## bare Rh(111) slab, surface Rh atom (bonded to 9 Rh, and to Cl of the adsorbate; level with the adsorbate-free surface's top heavy atom; one of 3 alike) beside reacted SiMe3Cl (split into C2H6Si (on Rh), CH3 (on Rh) and Cl (on Rh)), coverage 1.01 × 10¹⁴ cm⁻²
r²SCAN+rVV10 results
remark: other products may be lower
min. Rh-Rh bond distance: 2.66 angstrom
largest bonded Rh–Rh distance: 2.71 angstrom
d(Rh–Cl_ads): 2.45 angstrom